DFT results

* Al(CH3CH(CH2)CH3)3 adsorbed on Al/Rh-terminated RhAl(110): optB88-vdW//rev-vdW-DF2 (remark: the same calculation in rev-vdW-DF2 missed its lab check; some starts fell apart, so it may be short-lived) adsorption energy, with more negative values meaning stronger binding -1.77 eV, formation energy E_f with respect to solid aluminum and gaseous CH₄ and H₂ 5.81 eV
* trisilylamine adsorbed on bare monoclinic HfO2(-111), molecular adsorption, coverage 0.76 nm⁻²: HSE06-D3//r2SCAN+rVV10 (remark: not checked against measurements; at best metastable, as a reacted form is lower in r2SCAN+rVV10) Ead (negative values indicate attraction to the surface) -2.20 eV
* (2,4-dimethylpentadienyl)(ethylcyclopentadienyl)ruthenium adsorbed on TiN(111), with a full layer of O in the places of the next N, coverage 1.08 per nm², intact: r2SCAN+rVV10 (remark: not checked against measurements; an idealized termination; a bond of the surface opens) Ead (negative values indicate attraction to the surface) -1.49 eV
* InCl3 adsorbed on hydroxylated monoclinic ZrO2(-111), with 4.5 bridging OH per nm², coverage 0.75 per nm², intact: r2SCAN+rVV10 (remark: not checked against measurements; counts from the monomer, though the vapour can be largely dimers; a bond of the surface opens) Ead (negative values indicate attraction to the surface) -3.12 eV
* MeOH adsorbed on bare α-Al2O3(0001), coverage 0.73 per nm², intact: ωB97M-V//r2SCAN+rVV10 Ead (negative values indicate attraction to the surface) -1.61 eV
* SiH₃F/Mo(111) adsorption system: optB88-vdW//rev-vdW-DF2 (remark: the same calculation in rev-vdW-DF2 missed its lab check; some starts fell apart, so it may be short-lived) adsorption energy, with more negative values meaning stronger binding -1.39 eV, formation energy taking HF(g), SiH₄(g) and H₂(g) as reference states -2.56 eV
* H₂O on clean Ge(111)-(2×2) with adatoms and rest atoms, molecular adsorption, coverage 0.60 nm⁻²: RPBE-D3//r2SCAN+rVV10 (remark: the same calculation in r2SCAN+rVV10 missed its lab check) Ead (negative values indicate attraction to the surface) -0.21 eV
* SiI₄ on α-quartz SiO₂(0001) with 9.7 geminal silanols per nm², molecular adsorption, coverage 0.70 nm⁻²: r2SCAN+rVV10 (remark: this method missed its lab check) Ead (negative values indicate attraction to the surface) -0.56 eV
* H2O adsorbed on AlN(0001), with three F for every four top Al atoms, coverage 1.00 per nm², intact: rev-vdW-DF2//r2SCAN+rVV10 (remark: not checked against measurements; the slab has an unscreened polarization field; a bond of the surface opens) Ead (negative values indicate attraction to the surface) -2.04 eV
* CH2 adsorbed on bare anatase TiO2(101), coverage 0.86 per nm², intact: ωB97M-V//r2SCAN+rVV10 (remark: not checked against measurements) Ead (negative values indicate attraction to the surface) -3.17 eV
* CHD* on Ir(111), chd: 1,3-cyclohexadiene: rev-vdW-DF2 (remark: this method missed its lab check) adsorption energy, with more negative values meaning stronger binding -2.53 eV, formation energy referenced to gas-phase CH₄ and H₂ 4.02 eV
* Rh(acac)(CO)2 adsorbed on Rh(111) precovered with 10.2 O per nm², 1.57 nm² cell, acac: acetylacetonate: optB88-vdW//rev-vdW-DF2 (remark: the same calculation in rev-vdW-DF2 missed its lab check on clean surfaces) adsorption energy, with more negative values meaning stronger binding -1.40 eV
* HCOOH on Ru(0001) in the presence of preadsorbed EtCp (1.3 ligands/nm²), surface cell area 1.59 nm²: optB88-vdW//rev-vdW-DF2 (remark: the same calculation in rev-vdW-DF2 missed its lab check on clean surfaces) adsorption energy, with more negative values meaning stronger binding -0.80 eV
* Sn(NMe2)4 adsorbed on β-Si3N4(0001) with 6.0 OH and 6.0 NH per nm², molecular adsorption, coverage 0.67 nm⁻²: ωB97M-V//r2SCAN+rVV10 (remark: not checked against measurements; the surface is metastable, as it has a lower form) Ead (negative values indicate attraction to the surface) -1.24 eV
* SiO adsorbed on Ni-terminated δ-Ni₂Si(100) (axes b < a < c): RPBE//rev-vdW-DF2 (remark: the same calculation in rev-vdW-DF2 missed its lab check) adsorption energy, with more negative values meaning stronger binding -1.83 eV, formation energy taking H₂O(g), SiH₄(g) and H₂(g) as reference states -0.47 eV
* NO(ads) on Si₀.₅Ge₀.₅(100)-(2×1)-H, with two H per dimer, one on each atom, molecular adsorption, coverage 0.82 nm⁻²: rev-vdW-DF2//r2SCAN+rVV10 (remark: not checked against measurements; one random arrangement of the alloy; at best metastable, as a reacted form is lower in r2SCAN+rVV10) Ead (negative values indicate attraction to the surface) -0.24 eV
* acetylacetone (enol) adsorbed on Si(111), with one Cl on each top Si atom, coverage 0.87 per nm², intact: RPBE-D3//r2SCAN+rVV10 (remark: not checked against measurements) Ead (negative values indicate attraction to the surface) -0.36 eV
* Ta(NtBu)(NEt2)3 adsorbed on bare cubic TaN(100), distorted, molecular adsorption, coverage 0.43 nm⁻²: rev-vdW-DF2 (remark: the same calculation in r2SCAN+rVV10 missed its lab check; the thin slab distorts; the surface is metastable, as it has a lower form) Ead (negative values indicate attraction to the surface) -3.07 eV
* BCl₃ on defective single-layer MoS₂ (unsupported), with 1 in 16 S sites of the top S layer vacant, molecular adsorption, coverage 0.72 nm⁻²: r2SCAN+rVV10 (remark: not checked against measurements) Ead (negative values indicate attraction to the surface) -0.40 eV
* AlEt3 adsorbed on a free monolayer of h-BN, molecular adsorption, coverage 0.74 nm⁻²: RPBE-D3//r2SCAN+rVV10 (remark: not checked against measurements; counts from the monomer, though the vapour can be largely dimers) Ead (negative values indicate attraction to the surface) -0.65 eV
* Si2Cl6 adsorbed on Co/Si-terminated CoSi2(110): rev-vdW-DF2 (remark: this method missed its lab check) adsorption energy, with more negative values meaning stronger binding -0.58 eV, formation energy taking HCl(g), SiH₄(g) and H₂(g) as reference states -5.33 eV
* GaMe3 adsorbed on fluorinated β-Ga2O3(010), with 2.9 terminal F and 8.7 bridging F per nm², coverage 0.73 per nm², intact: rev-vdW-DF2//r2SCAN+rVV10 (remark: not checked against measurements; partly dissociated, with a bond stretched by over 18%; the surface is metastable, as it has a lower form; at best metastable, as a reacted form is lower in r2SCAN+rVV10) Ead (negative values indicate attraction to the surface) -1.13 eV
* HN(CH₃)₂/MoSi₂(101̄1) (hexagonal phase, Si termination): rev-vdW-DF2 (remark: this method missed its lab check) adsorption energy, with more negative values meaning stronger binding -1.27 eV, formation energy taking CH₄(g), NH₃(g) and H₂(g) as reference states 0.62 eV
* WO2F2 adsorbed on Si-terminated tetragonal WSi2(112): r2SCAN+rVV10//rev-vdW-DF2 (remark: the same calculation in rev-vdW-DF2 missed its lab check) adsorption energy, with more negative values meaning stronger binding -3.47 eV, formation energy taking W(s), HF(g), H₂O(g) and H₂(g) as the reference states -4.01 eV